Calculated properties

tetragonal Rb2AsCl5 in #107 | GGA-PBEsol | G_H 6.88 GPa | Hill-averaged Young's modulus 17.32 GPa | elastic stiffness constant C11 20.43 GPa | elastic stiffness constant C12 6.37 GPa | elastic stiffness constant C13 8.49 GPa